Computed values

When an O vacancy near the interface of amorphous HfO2 on monolayer WSe2 (2.0 Å into the amorphous HfO2 from interface 1, at a site bonded to 3 Hf) is calculated with TASK (remark: one site in one model; shallow levels aren't counted; the defect moves or rebonds away from this site; includes a wider rearrangement of the stack; a lower structure may be missing), the stable charge state q for all Fermi levels in the gap of the WSe2 monolayer is 2 e.
When a Pd adatom on Os(0001) is calculated with r2SCAN+rVV10, the nearest-neighbour distance to Os at the preferred adsorption site is 2.58 angstrom, the adatom z coordinate at its ground-state site, with the clean surface's topmost atom at z = 0 is 2.01 angstrom, the q_Bader at the most stable adsorption site is -0.11 e, the abs(μ_spin) on the adatom (Hirshfeld, lowest site) is 0.00 μ_B and the energy of the hcp hollow relative to the fcc hollow is -0.110 eV.
We ran DD-PBE0 on HSE06 geometries on the fluorine–strontium complex (F(O)–Sr(Hf)) in ferroelectric orthorhombic HfO2 (charge 0, spin 1/2, on the O site with 3 Hf at a mean 2.10 Å, about C1 symmetry, nucleus: Hf with 7 O at 2.01 to 2.33 Å, 2.08 Å from the atom with the most spin) (remark: this charge is never the stable one; the electron may be partly the host's own; the isotropic part lacks core polarization) and found that its A_iso(¹⁷⁷Hf) is -23.4 MHz and its ¹⁷⁷Hf anisotropic hyperfine parameter b (A∥ = a + 2b) is -0.92 MHz.
We ran PBEsol on HSE06 geometries on W on Hf's site in HfZrO4 in Pc (polar orthorhombic phase, Hf and Zr in alternate (001) planes, charge -2, spin 1, about C1 symmetry, nucleus: Zr with 7 O at 2.04 to 2.27 Å, 3.42 Å from the atom with the most spin) (remark: this charge is never the stable one) and found that its Voronoi spin population of the atom is 0.016 electrons.